| Compound | Symmetry | Method | Bulk modulus [GPa] |
|---|---|---|---|
| Ge2 Mn2 Y1 | I4/mmm | DFT-r2SCAN | 86 |